Computed values

crystal, symmetry, case, theory, remark, result
ScPt2Ag, P4/mmm, -, PBEsol+SOC, doubtful, electronic DOS in a window of about ±0.2 eV centered on the Fermi energy 0.321 states/eV per atom; average v_F 3.617 10⁵ m/s
CaCd2Ag2, I4/mmm, -, optB88-vdW, -, electronic DOS in a window of about ±0.2 eV centered on the Fermi energy 0.458 states/eV per atom
beta1-Cu3Al, Fm-3m, -1.5% uniaxial strain along [111], BLYP, -, electronic DOS in a window of about ±0.2 eV centered on the Fermi energy 0.269 states/eV per atom; average v_F 12.02 10⁵ m/s; E(ε) − E(0) 1.954 meV atom⁻¹; uniaxial stress (tension positive) -3.592 GPa
Fe2Ni, Fd-3m, -, r2SCAN meta-GGA, -, electronic DOS in a window of about ±0.2 eV centered on the Fermi energy 0.596 states/eV per atom; spin polarization around the Fermi energy -48.23 %; max. atomic spin moment m_s 2.788 Bohr magnetons
TiNbMoPt, F-43m, -, SCAN, -, electronic DOS in a window of about ±0.2 eV centered on the Fermi energy 0.882 states/eV per atom; average v_F 3.345 10⁵ m/s
La2AsSe, P4/mmm, -, r²SCAN+D3(BJ), -, electronic DOS in a window of about ±0.2 eV centered on the Fermi energy 0.379 states/eV per atom; average v_F 6.830 10⁵ m/s
Zr2S, P-3m1, -, vdW-DF-cx, -, electronic DOS in a window of about ±0.2 eV centered on the Fermi energy 0.456 states/eV per atom; average v_F 3.447 10⁵ m/s
Ta3VN2, P3m1, -, HSE06 hybrid DFT, -, electronic DOS in a window of about ±0.2 eV centered on the Fermi energy 0.364 states/eV per atom
NbMoSe3Te, P3m1, -1% biaxial strain in the (0001) plane, r2SCAN meta-GGA, -, electronic DOS in a window of about ±0.2 eV centered on the Fermi energy 0.510 states/eV per atom
HfZrPtSe6, P3m1, -0.5% biaxial strain in the (0001) plane, rVV10, -, electronic DOS in a window of about ±0.2 eV centered on the Fermi energy 0.096 states/eV per atom; E(ε) − E(0) 0.529 meV atom⁻¹; ⟨σ_∥⟩ (tension positive) -0.697 GPa
Mn2B (dimanganese boride), I4/mcm, +1% biaxial strain in the (100) plane, r2SCAN meta-GGA, -, electronic DOS in a window of about ±0.2 eV centered on the Fermi energy 0.809 states/eV per atom; E(ε) − E(0) 3.269 meV atom⁻¹; ⟨σ_∥⟩ (tension positive) 5.936 GPa
Al2BiSbTe4, P2/m, on the lattice of Al2BiAsTe4, DFT-LDA, -, electronic DOS in a window of about ±0.2 eV centered on the Fermi energy 0.423 states/eV per atom